Calculated properties

Q: What does r2SCAN give for LuCrB$_4$ (Cmmm, no. 65)?
A: The formation enthalpy is -0.73 eV atom⁻¹.

Q: What does r²SCAN+rVV10 give for TiReO5(CN) (Cm)?
A: The formation enthalpy is -1.46 eV atom⁻¹.

Q: What does HSE06 give for Ba3Sc2WO9 (P-3m1)?
A: The formation enthalpy is -3.13 eV atom⁻¹.

Q: What does r²SCAN+rVV10 give for SiTeS (Cc, no. 9)?
A: The formation enthalpy is -0.37 eV atom⁻¹.